First-principles data

HSE06-D3(BJ)//r2SCAN+rVV10 run on Si(100)-(2×1), with one H on each dimer atom, carrying the product of Si-H* + Ru(cymene)(chd) → Si-Ru(cymene)(chd·H)*, reaction Ru(cymene)(chd·H)* + H2 → Ru(chd·H)(H2)* + cymene (with further changes of bonds), 1.18 nm² surface unit cell (remark: not checked against measurements; other bonds change too; the gaseous product is hardly bound there; the precursor's own reaction is doubtful) finished: energy change of reaction from isolated reactants to adsorbed products = 0.23 eV
HSE06-D3(BJ)//r2SCAN+rVV10 run on Ge(100)-(2×1), with one H on each dimer atom, reaction Ru(EtCp)2 → Ru(EtCp)* + EtCp* (with further changes of bonds; Ru(EtCp)2 = bis(ethylcyclopentadienyl)ruthenium), 1.28 nm² cell (remark: not checked against measurements; other bonds change too) finished: energy change from isolated reactants to adsorbed products, surface annealed = 0.30 eV
r2SCAN+rVV10 run on clean Mo(110) surface, reaction [C6H13S]* + MoCl5 → Cl* + [C6H13S]MoCl4* at a full inhibitor layer of hexanethiol (bound by HexSH → C6H13S* + ½ H2; 5.9 per nm²), less one molecule per cell,, 1.54 nm² surface unit cell (remark: not checked against measurements; the reference layer relaxed to a lower form) finished: energy change of reaction from isolated reactants to adsorbed products = -4.48 eV
r2SCAN+rVV10 run on OH-terminated amorphous HfO₂ (6.7 OH nm⁻²), reaction O-H* + Hf(NMe2)4 → O-Hf(NMe2)3* + HNMe2 (Hf(NMe2)4 = tetrakis(dimethylamido)hafnium) at a full inhibitor layer of (3-aminopropyl)triethoxysilane (bound by APTES + H* → SiC7H18NO2* + C2H6O; 1.7 per nm²), 1.19 nm² surface unit cell (remark: not checked against measurements; one patch of a glass that a learned potential made) finished: energy change of reaction from isolated reactants to adsorbed products = -0.05 eV
r2SCAN+rVV10 run on clean (100)-oriented TiN surface, reaction [C2H5S]* + Ru(EtCp)2 → EtCp* + [C2H5S]Ru(EtCp) (Ru(EtCp)2 = bis(ethylcyclopentadienyl)ruthenium) at a full inhibitor layer of diethyl disulfide (bound by Et2S2 → 2 C2H5S*; 2.8 per nm²), less one molecule per cell,, 1.78 nm² surface unit cell (remark: not checked against measurements) finished: ΔE_rxn (separated reactants → separated products) = 2.08 eV
r2SCAN+rVV10 run on clean C54-TiSi₂(001), reaction HfCp(OMe)3 → C8H13HfO3* + H* (by C-H scission; HfCp(OMe)3 = (cyclopentadienyl)trimethoxohafnium), 1.57 nm² surface unit cell (remark: not checked against measurements; other bonds change too; the slab has a lower form) finished: energy change of reaction from isolated reactants to adsorbed products = -3.18 eV
rev-vdW-DF2//r2SCAN+rVV10 run on clean Cu(111) surface, reaction [C4H7O2]* + Hf(NMe2)4 → NMe2* + [C4H7O2]Hf(NMe2)3* (Hf(NMe2)4 = tetrakis(dimethylamido)hafnium) at a full inhibitor layer of butanoic acid (bound by nPrCOOH → C4H7O2* + ½ H2; 6.1 per nm²), less one molecule per cell,, 1.48 nm² surface unit cell (remark: not checked against measurements; a product has no bond to the surface, and might desorb) finished: energy change of reaction from isolated reactants to adsorbed products = -0.53 eV
optB88-vdW//r2SCAN+rVV10 run on Si0.5Ge0.5(100)-(2×1), with one H on each dimer atom, reaction MoOCl4 → MoCl4* + O*, 1.22 nm² cell (remark: not checked against measurements; one random arrangement of the alloy; other bonds change too) finished: energy change from isolated reactants to adsorbed products, surface annealed = -1.24 eV
HSE06-D3(BJ)//r2SCAN+rVV10 run on amorphous MoO3 with 4.1 OH per nm² (a model of molybdenum's native oxide), reaction O-H* + Hf(NMe2)4 → O-Hf(NMe2)3* + HNMe2 (Hf(NMe2)4 = tetrakis(dimethylamido)hafnium) at a full inhibitor layer of butylphosphonic acid (bound by BuPO3H2 + OH* → PC4H10O3* + H2O; 3.4 per nm²), less one molecule per cell,, 1.46 nm² cell (remark: not checked against measurements; a structure isn't fully relaxed; its electronic state is in doubt; one patch of a glass that a learned potential made; the reference layer relaxed to a lower form) finished: energy change of reaction from isolated reactants to adsorbed products = -2.16 eV, ΔE_rxn (separated reactants → separated products) = -1.98 eV
rev-vdW-DF2//r2SCAN+rVV10 run on OH-terminated amorphous SiO₂ (4.1 OH nm⁻²), reaction O-[C10H23Si]* + MoO2Cl2 → O-MoOCl2(O[C10H23Si])* at a full inhibitor layer of (dimethylamino)dimethyl(octyl)silane (bound by SiMe2(nOct)(NMe2) + H* → SiC10H23* + C2H7N; 2.8 per nm²), 1.45 nm² surface unit cell (remark: not checked against measurements; one patch of a glass that a learned potential made; the slab has a lower form) finished: energy change of reaction from isolated reactants to adsorbed products = 0.04 eV
rev-vdW-DF2//r2SCAN+rVV10 run on bare Co(0001), reaction Hf(OiPr)4 → Hf(OiPr)3* + OiPr* (Hf(OiPr)4 = tetraisopropoxohafnium), 1.47 nm² cell (remark: not checked against measurements) finished: energy change from isolated reactants to adsorbed products, surface annealed = -2.17 eV
optB88-vdW//r2SCAN+rVV10 run on clean Ir(111) surface, reaction Ru(tmm)(CO)3 → C7H5O3Ru* + H* (by C-H scission; Ru(tmm)(CO)3 = tricarbonyl(trimethylenemethane)ruthenium) at a full inhibitor layer of (dimethylamino)trimethylsilane (bound by SiMe3(NMe2) → SiC5H14N* + ½ H2; 1.9 per nm²), 1.59 nm² surface unit cell (remark: not checked against measurements; the inhibitors move aside, over an unknown barrier) finished: energy change of reaction from isolated reactants to adsorbed products = -0.54 eV
r2SCAN+rVV10 run on amorphous WO3 with 4.1 OH per nm² (a model of tungsten's native oxide), carrying the product of Mo(C6H6)2 → Mo(C6H6)* + C6H6, reaction Mo(C6H6)* + H2 → MoH(C6H6·H)*, 1.46 nm² cell (remark: not checked against measurements; one patch of a glass that a learned potential made; the path runs on past a lower product; the precursor's own reaction is doubtful; the reference surface relaxed to a lower form; the surface rearranged as it relaxed) finished: energy change of reaction from isolated reactants to adsorbed products = 0.83 eV
rev-vdW-DF2//r2SCAN+rVV10 run on clean Ru(101̄0) surface, reaction MoF6 → MoF5* + F*, 0.92 nm² surface unit cell (remark: not checked against measurements; its electronic state is in doubt; r2SCAN+rVV10's magnetism here may be an artefact) finished: energy change from isolated reactants to adsorbed products, surface annealed = -3.20 eV
optB88-vdW//r2SCAN+rVV10 run on clean W(110) surface, reaction Mo(CO)6 → Mo(CO)5* + CO* at a full inhibitor layer of aniline (bound by aniline → C6H6N* + ½ H2; 2.7 per nm²), 1.48 nm² surface unit cell (remark: not checked against measurements) finished: energy change of reaction from isolated reactants to adsorbed products = -1.83 eV
optB88-vdW//r2SCAN+rVV10 run on bare cubic TaN(100), distorted, reaction MoOCl4 → MoOCl3* + Cl*, 1.54 nm² cell (remark: not checked against measurements; a structure isn't fully relaxed; its electronic state is in doubt; other bonds change too; the ideal slab's distortion is peculiar to this cell) finished: energy change from isolated reactants to adsorbed products, surface annealed = -7.40 eV